Computed values

SnAu, (110)-oriented slab, around 15 angstroms thick, outermost tin swapped out for bismuth
functional: GGA-PBEsol
electron work function: 4.24 eV